When wolframite-type ScTaO4 (+1% uniaxial strain along [100]) is calculated with PET-OMat-S+D3(BJ) (machine-learned potential), the energy relative to the unstrained cell is 0.582 meV/atom and the uniaxial stress, positive in tension is 1.609 GPa. We ran LDA on ZrTiS4 (space group P-3m1) (-1.5% biaxial strain in the (0001) plane) and found that its energy relative to the unstrained cell is 5.437 meV/atom and its mean in-plane stress, positive in tension is -2.655 GPa. We ran r2SCAN on Ga2PAs (space group P3m1) (-1% biaxial strain in the (0001) plane) and found that its energy relative to the unstrained cell is 2.845 meV/atom and its mean in-plane stress, positive in tension is -2.005 GPa. We ran PET-OMAD-S (machine-learned potential) on CaMg2Bi2 (space group P-3m1) (+1.5% biaxial strain in the (0001) plane) and found that its energy relative to the unstrained cell is 3.223 meV/atom and its mean in-plane stress, positive in tension is 1.155 GPa. When TaNbAsP (space group Pc) (+0.5% biaxial strain in the (010) plane) is calculated with PBEsol, the energy relative to the unstrained cell is 1.137 meV/atom and the mean in-plane stress, positive in tension is 2.212 GPa. When MgCN2 (space group R-3m) (+2.25% biaxial strain in the (0001) plane) is calculated with r2SCAN, the energy relative to the unstrained cell is 5.666 meV/atom and the mean in-plane stress, positive in tension is 3.888 GPa. We ran vdW-DF2 on anticotunnite Li2O (+1.2% biaxial strain in the (001) plane) and found that its energy relative to the unstrained cell is 1.187 meV/atom and its mean in-plane stress, positive in tension is 1.831 GPa. We ran r2SCAN+D3(BJ) on montroydite (HgO) (space group Pnma) (+1.12% shear strain between [100] and [001]) and found that its energy relative to the unstrained cell is 0.072 meV/atom and its shear stress is 0.130 GPa. We ran r2SCAN+D3(BJ)-ATM on InAl3PAs3 (space group Pmm2) (-1% uniaxial strain along [010]) and found that its energy relative to the unstrained cell is 0.825 meV/atom and its uniaxial stress, positive in tension is -1.140 GPa. When MgGeN2 (space group R-3m) (-1% uniaxial strain along [11-20]) is calculated with PET-OMAD-S (machine-learned potential), the energy relative to the unstrained cell is 1.233 meV/atom and the uniaxial stress, positive in tension is -4.273 GPa. When Ta2Ti2GeSi (space group P4mm) (+1.5% shear strain between [110] and [001]) is calculated with PET-OMAD-S (machine-learned potential), the energy relative to the unstrained cell is 0.635 meV/atom and the shear stress is 0.893 GPa. We ran PBEsol on Li4RaSb2 (space group R-3m) (-1% biaxial strain in the (0001) plane) and found that its energy relative to the unstrained cell is 1.243 meV/atom and its mean in-plane stress, positive in tension is -0.822 GPa. When MnAlSn (space group Pnma) (-1.6% biaxial strain in the (001) plane) is calculated with PET-OMat-S (machine-learned potential), the energy relative to the unstrained cell is 2.177 meV/atom and the mean in-plane stress, positive in tension is -1.367 GPa. We ran PET-OMat-S+D3(BJ) (machine-learned potential) on Zn3Cd2In2S8 (space group F222) (-3.6% biaxial strain in the (001) plane) and found that its energy relative to the unstrained cell is 13.32 meV/atom and its mean in-plane stress, positive in tension is -2.717 GPa. When MoPt4 (space group I4/m) (+1% biaxial strain in the (001) plane) is calculated with MEAM (force field), the energy relative to the unstrained cell is 2.339 meV/atom and the mean in-plane stress, positive in tension is 2.417 GPa. We ran HSE06 on PbSiGe6 (space group I-4) (+1% biaxial strain in the (001) plane) and found that its energy relative to the unstrained cell is 1.845 meV/atom and its mean in-plane stress, positive in tension is 1.189 GPa. When InGaAl2N4 (space group Amm2) (-0.5% biaxial strain in the (001) plane) is calculated with MACE-MPA-0 (machine-learned potential), the energy relative to the unstrained cell is 0.425 meV/atom and the mean in-plane stress, positive in tension is -1.121 GPa. We ran SevenNet-0 (machine-learned potential) on spinel MgV2O4 (space group Fd-3m) (+0.8% uniaxial strain along [001]) (remark: not the ground state) and found that its energy relative to the unstrained cell is -0.016 meV/atom and its uniaxial stress, positive in tension is -0.023 GPa. We ran r2SCAN on TiSi3C4 (space group Amm2) (+2.25% uniaxial strain along [010], other dimensions held) and found that its energy relative to the unstrained cell is 6.666 meV/atom and its uniaxial stress, positive in tension is 8.543 GPa. When ScGaN2 (space group Cm) (+1% uniaxial strain along [010]) is calculated with r2SCAN, the energy relative to the unstrained cell is 0.768 meV/atom and the uniaxial stress, positive in tension is 1.941 GPa. We ran r2SCAN on GaAlN2 (space group P4/nmm) (+1.5% shear strain between [110] and [001]) and found that its energy relative to the unstrained cell is 1.739 meV/atom and its shear stress is 4.087 GPa. We ran r2SCAN+D4 on Ba2CN2Br2 (space group C2/m) (-0.5% biaxial strain in the (001) plane) and found that its energy relative to the unstrained cell is 0.183 meV/atom and its mean in-plane stress, positive in tension is -0.222 GPa. We ran r2SCAN on InGa5P5Sb (space group P3m1) (+2.4% biaxial strain in the (0001) plane) and found that its energy relative to the unstrained cell is 13.29 meV/atom and its mean in-plane stress, positive in tension is 3.761 GPa. We ran PBEsol on rocksalt AlN (+3.6% shear strain between [110] and [001]) and found that its energy relative to the unstrained cell is 10.47 meV/atom and its shear stress is 11.28 GPa. When Cu2CdSnSe3Te (space group Cm) (-1% biaxial strain in the (010) plane) is calculated with PET-OMAD-S+D3(BJ) (machine-learned potential), the energy relative to the unstrained cell is 1.425 meV/atom and the mean in-plane stress, positive in tension is -0.956 GPa. When Mg2SeTe (space group R3m) (-3.6% biaxial strain in the (0001) plane) is calculated with vdW-DF-cx, the energy relative to the unstrained cell is 18.31 meV/atom and the mean in-plane stress, positive in tension is -2.733 GPa. When Cd3ZnSeTe3 (space group R3m) (-2.25% biaxial strain in the (10-10) plane) is calculated with Stillinger-Weber (force field), the energy relative to the unstrained cell is 8.822 meV/atom and the mean in-plane stress, positive in tension is -2.043 GPa. When Hf3N4 (space group C2/m) (-0.75% biaxial strain in the (001) plane) is calculated with LDA, the energy relative to the unstrained cell is 1.947 meV/atom and the mean in-plane stress, positive in tension is -3.345 GPa. We ran rVV10 on SnSeTe (space group P-3m1) (-3% biaxial strain in the (0001) plane) (remark: doubtful) and found that its energy relative to the unstrained cell is 2.252 meV/atom. When Pb3Sn3S2Se4 (space group P-3m1) (+1.5% uniaxial strain along [1-100]) is calculated with SG4, the energy relative to the unstrained cell is 1.004 meV/atom and the uniaxial stress, positive in tension is 0.843 GPa. We ran r2SCAN on Cu2CdSiS2Te2 (space group C2) (-1% uniaxial strain along [001]) and found that its energy relative to the unstrained cell is 0.350 meV/atom and its uniaxial stress, positive in tension is -0.478 GPa. We ran Stillinger-Weber (force field) on ZnSe (space group R3m) (+2% biaxial strain in the (0001) plane, other dimensions held) and found that its energy relative to the unstrained cell is 8.493 meV/atom and its mean in-plane stress, positive in tension is 2.985 GPa.